First-principles data

Sn₂S₂SeTe (P3m1), P3m1 chemical order, 40% hetero-pairs
functional: PBE+D3(BJ)
electronic DOS in a window of about ±0.4 eV centered on the Fermi energy: 0.252 states/eV per atom

CaGeCO (R3m)
functional: SevenNet-0 (machine-learned potential)
remark: doubtful: it relaxed to a cell whose proportions differ from the given one's by over 8%
min. optical phonon freq. at Γ (imag. as negative): -167.8 cm^-1